Simulation summary

Formula	Case	Theory	Remark	Transition-state Bader charge of the reacting W atom [e]	Transition-state Bader charge of the reacting Hf atom [e]
W(110) (clean surface)	reaction [C3H8N]* + Hf(NMe2)4 → NMe2* + [C3H8N]Hf(NMe2)3* (Hf(NMe2)4 = tetrakis(dimethylamido)hafnium) at a full inhibitor layer of trimethylamine (bound by NMe3 → C3H8N* + ½ H2; 3.4 per nm²), less one molecule per cell,, 1.48 nm² cell	r2SCAN+rVV10	an unconfirmed saddle	0.36	2.42